DFT results

We ran r2SCAN+SOC on TaCoGe [P4/nmm] and found that its DOS near E_F (about ±0.2 eV) is 0.355 states/eV per atom. When orthorhombic AuKNa2O2 [Pnnm] is calculated with DFT-HSE06, the lowest zone-centre optic mode frequency (negative when imaginary) is 54.11 cm⁻¹.